Computed values

formula & symmetry & functional & result \\
\hline
KOsSbO$_6$ & Imma & DFT-r2SCAN & lead of the best altermagnetic order over the best other 3.4 meV per magnetic atom; mean altermagnetic splitting 0.035 eV; largest altermagnetic splitting 0.23 eV; spin polarisation of a current along its best direction 65 % \\
CoF$_3$ (cobalt(III) fluoride) & I4$_1$/a & r²SCAN+U & lead of the best altermagnetic order over the best other 7.3 meV per magnetic atom \\
InVI$_3$ & R3c & DFT-r2SCAN & lead of the best altermagnetic order over the best other 2.8 meV per magnetic atom; largest altermagnetic splitting 0.10 eV \\
MnTcO3 & Pnma & r²SCAN+U & lead of the best altermagnetic order over the best other 10.0 meV per magnetic atom; mean altermagnetic splitting 0.038 eV; largest altermagnetic splitting 0.25 eV \\